Computed values

model native oxide of W: a-WO3, 4.1 OH nm⁻², reaction Ru(PhEt)(Et-chd) → Ru(PhEt)* + Et-chd (Ru(PhEt)(Et-chd) = (1-ethyl-1,4-cyclohexadiene)(ethylbenzene)ruthenium), at a gas pressure of 10 Pa, in a 1.46 nm² simulation cell
functional: transition-state theory on rev-vdW-DF2//r2SCAN+rVV10
remark: this method missed its lab check on sticking probabilities; a lower path may exist; an electron probably moves on adsorption; an upper limit; crowded by its periodic images; from a constrained structure, not a true saddle; its electronic state is in doubt; one patch of a glass that a learned potential made; the adsorbed molecule is an ion; with estimated vibrations
lg(r_net / s⁻¹) per site, competing pathways excluded, T = 150 °C: -3.3
lg(r_net / s⁻¹) per site, competing pathways excluded, T = 250 °C: -3.0
lg(r_net / s⁻¹) per site, competing pathways excluded, T = 350 °C: -2.8
lg(r_net / s⁻¹) per site, competing pathways excluded, T = 450 °C: -2.6

amorphous HfO2 surface with an OH density of 6.7 nm⁻², reaction [C4H10O3Si]H* + Hf(NMe2)4 → [C4H10O3Si]Hf(NMe2)3* + HNMe2 (Hf(NMe2)4 = tetrakis(dimethylamido)hafnium) at a full inhibitor layer of butyltrihydroxysilane (bound by Si(nBu)(OH)3 + OH* → SiC4H11O3* + H2O; 4.2 per nm²), less one molecule per cell,, at a gas pressure of 10 Pa, in a 1.19 nm² simulation cell
functional: transition-state theory on HSE06-D3(BJ)//r2SCAN+rVV10
remark: not checked against measurements; one patch of a glass that a learned potential made; the reference layer relaxed to a lower form; with estimated vibrations
lg(r_net / s⁻¹) per site, competing pathways excluded, T = 150 °C: 3.8
lg(r_net / s⁻¹) per site, competing pathways excluded, T = 250 °C: 2.3
lg(r_net / s⁻¹) per site, competing pathways excluded, T = 350 °C: 1.2

amorphous InGaZnO4 surface with an OH density of 6.9 nm⁻², reaction O-H* + Ru(tmm)(CO)3 → O-Ru(CO)3(tmm·H)* (Ru(tmm)(CO)3 = tricarbonyl(trimethylenemethane)ruthenium) at a full inhibitor layer of aniline (bound by aniline + OH* → C6H6N* + H2O; 4.3 per nm²), less one molecule per cell,, at a gas pressure of 10 Pa, in a 1.16 nm² simulation cell
functional: transition-state theory on HSE06-D3(BJ)//r2SCAN+rVV10
remark: not checked against measurements; one patch of a glass that a learned potential made; other bonds change too; the product can fall back, so it assumes a further step that takes 1 s; the slab has a lower form; with estimated vibrations
lg(r_net / s⁻¹) per site, competing pathways excluded, T = 150 °C: -20.5
lg(r_net / s⁻¹) per site, competing pathways excluded, T = 250 °C: -18.1
lg(r_net / s⁻¹) per site, competing pathways excluded, T = 350 °C: -17.4

clean (0001) surface of ruthenium, reaction Si(OH)(OtBu)3 → C12H27O4Si* + H* (by O-H scission; Si(OH)(OtBu)3 = tris(tert-butoxy)(hydroxy)silane) at a full inhibitor layer of aniline (bound by aniline → C6H6N* + ½ H2; 1.9 per nm²), at a gas pressure of 10 Pa, in a 1.57 nm² simulation cell
functional: transition-state theory on rev-vdW-DF2//r2SCAN+rVV10
remark: not checked against measurements; assumes that the H is carried off; with estimated vibrations
lg(r_net / s⁻¹) per site, competing pathways excluded, T = 150 °C: 4.2
lg(r_net / s⁻¹) per site, competing pathways excluded, T = 250 °C: 3.7
lg(r_net / s⁻¹) per site, competing pathways excluded, T = 350 °C: 2.9